When Sn_Ga-H complex near the a-Al2O3/a-InGaZnO4 interface (at a depth of 2.5 Å in amorphous InGaZnO4 from interface 2) is calculated with DFT (r2SCAN) (remark: one site in one model; not checked against measurements), the binding energy E_b referenced to an isolated H atom, positive for a bound state, for the Fermi level at the valence band maximum of amorphous InGaZnO4 is 4.34 eV, the binding energy of H relative to a free H atom (positive if bound), Fermi level at midgap of amorphous InGaZnO4 is 3.58 eV and the binding energy E_b referenced to an isolated H atom, positive for a bound state, for the Fermi level at the conduction band minimum of amorphous InGaZnO4 is 2.83 eV.